Computed values

A defect pair of an O-for-N substitution and a C-for-N substitution in AlN (charge +1, spin 1/2, about C1 symmetry, nucleus: Al with 3 N at 1.88 to 1.90 Å and 1 C at 1.95 Å, 1.95 Å from the atom with the most spin) was studied in r²SCAN on HSE06 geometries, where its ²⁷Al C<sub>Q</sub> equals 3.54 MHz and its Voronoi spin population of the atom equals 0.003 electrons.